We ran r²SCAN on a (101)-oriented surface of SrRu2SiP [I4mm] (Si-terminated, with Ru beneath) and found that its electron work function is 4.6 eV.

We ran r²SCAN on a (10-12)-oriented surface of EuZnSi [P6_3/mmc] (ZnSi-terminated, with 2 Eu beneath) and found that its electron work function is 3.6 eV.

When the (001) surface of RhZn13 [C2/m] (ending in half a plane of Zn over Zn and 2 Zn) is calculated with r²SCAN, the electron work function is 4.2 eV.

We ran r²SCAN on a (01-12)-oriented surface of NiIr2F9 [P321] (IrF3-terminated, with F beneath) and found that its electron work function is 7.0 eV.

When a (01-12)-oriented surface of Mo2AlC [R3m] (Al-terminated, with Mo beneath) is calculated with r²SCAN, the electron work function is 4.2 eV.

We ran r²SCAN on a (001)-oriented surface of MgRh6Al5 [Immm] (MgRh2Al-terminated, with Rh2Al2 beneath) and found that its electron work function is 4.4 eV.

When the (101) surface of Ti2Co2Ir2GaAl [P-4m2] (ending in 2 Ti over 2 Ir) is calculated with r²SCAN, the electron work function is 3.1 eV.

When a (10-110)-oriented surface of Zr5C4N [R-3m] (Zr5C4N-terminated, with Zr5C4N beneath) is calculated with r²SCAN, the electron work function is 3.4 eV.

When a (110)-oriented surface of NpPd3 [Pm-3m] (terminated by 2 Pd, with NpPd beneath) is calculated with r²SCAN, the electron work function is 4.1 eV.

When a (100)-oriented surface of Y3Ag3Ga8 [Immm] (Y3Ag3Ga8-terminated, with Y3Ag3Ga8 beneath) is calculated with r²SCAN, the electron work function is 4.3 eV.

We ran r²SCAN on the (101) surface of Ce3Ga4Cl [I4/mcm] (ending in Ga over CeGa) and found that its electron work function is 3.5 eV.

We ran r²SCAN on a (131)-oriented surface of Mn3Ni2RhP3 [Amm2] (NiP-terminated, with Mn beneath) and found that its electron work function is 4.6 eV.